Calculated properties

Q: What does ωB97X-D3(BJ) give for the gas-phase ligand-exchange TS for SnCl$_{2}$ + BBr$_{3}$ → SnBrCl + BBr$_{2}$Cl (spin multiplicity 1, reaction step 1/2)?
A: The tin–chlorine distance for the bond that the reaction cleaves is 2.43 Å, the Mayer bond order (MBO) of the Sn–Cl bond cleaved during the reaction is 0.79, the boron–bromine distance for the bond that the reaction cleaves is 1.95 Å, the Mayer bond order (MBO) of the B–Br bond cleaved during the reaction is 1.14, the Sn-Br bond distance (bond that forms during the reaction) is 2.95 Å and the Mayer bond order for the tin–bromine bond established in the course of the reaction is 0.31.